DFT results

[HSE06] nitrided SiO2 film on a 4H-SiC(11-20) substrate, C atom (bonded to 3 Si at 1.84 Å; 0.0 Å from the defect's centre; 0.8 Å into the 4H-SiC from the interface) at a C dangling bond (backed by three Si) (charge 0; spin moment 1 μB; 0.8 Å into the 4H-SiC from the interface) in a stack (remark: one small model of the interface): intrinsic-atomic-orbital (IAO) charge of C (ground state) = -0.87 e